Within CCSD(T)//ωB97X-D3(BJ), RhCl(CO)2 + HI → RhHClI(CO)2 (gas phase, oxidative addition) (remark: the same calculation in ωB97M-V missed its lab check on transition metals' reaction enthalpies) is found to have a ΔH_rxn at 298 K of -79.5 kJ mol⁻¹.
Within PBE0-D3(BJ)//ωB97X-D3(BJ), the gas-phase protolysis Ru(EtCp)(dmpd) + HCl → Ru(EtCp)Cl + Hdmpd (Hdmpd: 2,4-dimethyl-1,3-pentadiene, dmpd: 2,4-dimethylpentadienyl) (remark: the same calculation in ωB97M-V missed its lab check on transition metals' reaction enthalpies) is found to have a ΔH_rxn at 298 K of 110.5 kJ mol⁻¹.
the oxidation of Ge(SiH3)2F–SiH3 (SiGe model cluster) at the Ge–Si bond by CH3COOOH(aq) (reactants plus 3 explicit H2O, etchant conc. 1 M, multistep oxidative route) was studied in PBE0-D3(BJ)/SMD//B3LYP-D4 (remark: this method missed its lab check; ωB97M-V's barriers for Ge and SiGe are far above those from measured etch rates), where its ΔG‡ at 25 °C (maximum rise in G from the reactants or any prior minimum) equals 72.5 kJ mol⁻¹ and its log10 of the per-bond transition state theory rate in s⁻¹ at 25 °C in 1 M etchant equals 0.1.
An O atom (bonded to 2 Si at 1.61 to 1.62 Å with an angle of 150°; 2.3 Å from the defect's centre; 6.5 Å into the amorphous SiO2 from the interface) at an O vacancy (charge +1; spin moment 1 μB; 5.9 Å into the amorphous SiO2 from the interface) in a stack of bilayer of a-Al2O3 on top of a-SiO2 was studied in HSE06 ΔSCF (remark: atoms' shifts narrowly missed their lab check; one small model of the interface; the mean of any spin-split line), where its defect-induced shift in the O 1s binding energy of the same atom equals 0.72 eV.
the Σ85 (760)[001] symmetric tilt grain boundary in fcc Al was studied in r2SCAN, where its smallest distance between two Al atoms equals 2.54 Å.
Within ωB97M-V//ωB97X-D3(BJ), dissociative electron ionization of gaseous RuH2(CO)2 to CO, rearranged RuH2(CO)⁺ and 2e⁻ (remark: not checked against measurements; unsure, as CCSD(T) disagrees; a ground state's spin is unsure) is found to have a thermodynamic energy threshold E_thr at 0 K of 9.53 eV.
A Zn atom (with a share of the trapped electrons; neighbours O at 2.02, 2.02 and 2.05 Å; nearest metal In at 2.71 Å; 1.7 Å from the defect) at an O vacancy (charge 0; the missing O was bonded to 2 In and 3 Zn; nearest metals Zn at 1.7 Å, In at 2.0 Å, Zn at 2.2 Å, Zn at 2.6 Å and In at 2.6 Å) in amorphous indium-zinc oxide (1:1 In:Zn) was studied in LAK ΔSCF on r2SCAN geometries (remark: not checked against measurements; a learned potential made the glass), where its EB(Zn 2p) − ⟨EB(Zn 2p, defect-free film)⟩ equals 0.08 eV.
interstitial B at the metastable form of the Σ5 (310)[001] symmetric tilt grain boundary in θ-CuAl2 (one solute atom per 0.91 nm²) was studied in r2SCAN (remark: not checked against measurements), where its free-surface minus interface segregation energy per solute atom (Rice-Wang, negative = embrittling), with the solute at its as-cleaved surface site equals 0.41 eV, its change in work of separation per unit area (solute left in its as-cleaved position) equals 0.07 J/m² and its ΔEFS, interstitial solute from bulk CuAl2 to the cleaved surface, solute not relocated after cleavage (negative if bound) equals -0.36 eV.
polar orthorhombic (Pca21) Hf0.5Zr0.5O2 with Ce on 6.25% of the cation sites (-2% biaxially strained (111) film, disorder represented by a single Hf15Zr15Ce2O64 SQS, concerted polarization flip along the tetragonal pathway) was studied in LDA (remark: the same calculation in r2SCAN+rVV10 missed its lab check; real films switch at far lower fields), where its forward-switching intrinsic Ec, from the steepest gradient of the energy–polarization path equals 8.8 MV/cm and its intrinsic coercive field for backward switching, from the steepest slope of the energy path equals 10.0 MV/cm.
Within LDA on r2SCAN+rVV10 geometries, a free-standing (001) film of 6 cation layers cut from polar orthorhombic (Pca21) HfO2 (polar axis c, with 1 HF taken up on each face per 26 Å² cell, faces named by its polarization as cut) (remark: not checked against measurements; the film left that phase as it relaxed, and what it became depends on the search; sensitive to the arrangement of H) is found to have a vacuum level step across the film (positive-polarization side minus negative-polarization side) of 1.08 eV.
interstitial oxygen in amorphous InGaZnO4 (at a site where it rests at charge 0 as a peroxide ion, with O bonded to In at 2.12 Å, In at 2.16 Å, and O bonded to In at 2.11 Å) was studied in r2SCAN (remark: a learned potential made the glass; not checked against measurements, and a related check on crystals missed; a single hole may be bound too weakly; one site in one model), where its effective correlation energy U equals 0.41 eV.
Within r2SCAN, an O atom (bonded to 4 In; 3.69 Å from the defect) at interstitial H (charge -1; as H on metal; nearest metals In at 1.9 Å, In at 1.9 Å, In at 2.7 Å, In at 2.7 Å and In at 3.4 Å) in amorphous In2O3 (remark: not checked against measurements; a learned potential made the glass; usually not the lowest form at this charge; includes a lasting rearrangement of the glass; without the cell's charged background, about 0.2 eV higher per unit of positive charge; with the core hole its sign may differ) is found to have an initial-state O 1s core-level binding energy shift relative to the O average in the defect-free film of 0.05 eV and a defect-induced initial-state shift in the O 1s binding energy of the same atom of 0.11 eV.
Within transition-state theory on rev-vdW-DF2//r2SCAN+rVV10, the reaction Ru(tmm)(CO)3 → Ru(CO)3* + tmm* (Ru(tmm)(CO)3 = tricarbonyl(trimethylenemethane)ruthenium) at a full inhibitor layer of butanethiol (bound by BuSH → C4H9S* + ½ H2; 6.1 per nm²) on clean (111) surface of copper (1.48 nm² supercell, gas pressure 10 Pa) (remark: not checked against measurements; a surface atom is drawn up, over an unknown barrier; from a constrained structure, not a true saddle; its electronic state is in doubt; the final products' energy is unknown; with estimated vibrations) is found to have a log10 of the net turnover frequency in s⁻¹ at 150 °C, neglecting competing reactions of -53.8, a log10 of the net turnover frequency in s⁻¹ at 250 °C, neglecting competing reactions of -43.6 and a log10 of the net turnover frequency in s⁻¹ at 350 °C, neglecting competing reactions of -36.6.
the reaction SiCl2I(a) → SiCl2(a) + I(a) on δ-Ni2Si(100), Ni termination, b < a < c axis convention was studied in harmonic transition-state theory on RPBE//rev-vdW-DF2, where its log10 of the reverse rate constant in s⁻¹ at 300 °C, per site at unit coverages equals 7.7.
A substitutional S impurity at the As site in zinc blende indium(III) arsenide (F-43m) (charge state +1) was studied in r2SCAN, where its off-center displacement of S equals 0.00 Å.
Within r2SCAN+rVV10, the reaction Si-H + H2 → Si-H + H2 of one molecule with one Si-H bond in amorphous SiN:H containing 20 at.% hydrogen (modeled as Si44N62H26) (at one 1.48 Å bond picked for a low transition state, with the attacked Si bonded to 1 H and 3 N, and the leaving H to 1 Si, with the molecule beside it, before it reacts) (remark: the glass is a bond-switching model) is found to have a distance of the departing hydrogen atom from the attacked silicon atom of 1.48 Å, an interatomic distance from the attacked Si center to the attacking H of the reacting molecule of 6.95 Å, a distance between the attacking H of the molecule and the transferred H of 0.75 Å and a distance of the transferred hydrogen atom from the leaving hydrogen atom of 5.19 Å.